DFT results

We ran r²SCAN+rVV10 on the reaction Ru(tmm)(CO)3 → RuC7H6O3* (in which the surface's O-H bond parts; Ru(tmm)(CO)3 = tricarbonyl(trimethylenemethane)ruthenium) at a full inhibitor layer of (dimethylamino)trimethylsilane (bound by SiMe3(NMe2) + H* → SiC3H9* + C2H7N; 3.1 per nm²) on hydroxylated (-111) surface of monoclinic HfO2 with terminal and bridging OH coverages of 2.3 and 2.3 nm⁻², respectively (lateral cell area: 1.31 nm²) (remark: not checked against measurements; other bonds change too) and found that its reaction energy from the separated reactants to the adsorbed products is 2.65 eV.
We ran rev-vdW-DF2//r²SCAN+rVV10 on the reaction Ni(dmap)2 → C10H23N2NiO2* + H* (by C-H scission; Ni(dmap)2 = bis(1-dimethylamino-2-propoxo)nickel) on bare Ru(0001) slab (lateral cell area: 1.57 nm²) (remark: not checked against measurements; its electronic state is in doubt) and found that its reaction energy with the products still adsorbed and the surface annealed, referenced to the separated reactants is -3.60 eV.
When the reaction O-H* + HfCp(NMe2)3 → O-Hf(C5H5)(NMe2)2* + HNMe2 (HfCp(NMe2)3 = (cyclopentadienyl)tris(dimethylamido)hafnium) at a full inhibitor layer of octylphosphonic acid (bound by OctPO3H2 + OH* → PC8H18O3* + H2O; 4.1 per nm²), less one molecule per cell, on amorphous SiO2 with 4.1 OH per nm² (1.45 nm² cell) is calculated with ωB97M-V//r²SCAN+rVV10 (remark: not checked against measurements; one patch of a glass that a learned potential made; the reference layer relaxed to a lower form; the slab has a lower form), the reaction energy from the separated reactants to the adsorbed products is -0.14 eV and the energy of the separated products relative to the separated reactants is -0.56 eV.
We ran rev-vdW-DF2//r²SCAN+rVV10 on the reaction AlHMe2 → C2H6Al* + H* (by C-H scission, on the surface's metal atoms; AlHMe2 = hydridodimethylaluminium) at a full inhibitor layer of aniline (bound by aniline → C6H6N* + ½ H2; 4.5 per nm²) on bare TiN(100) slab (lateral cell area: 1.78 nm²) (remark: not checked against measurements; other bonds change too) and found that its reaction energy from the separated reactants to the adsorbed products is 0.97 eV.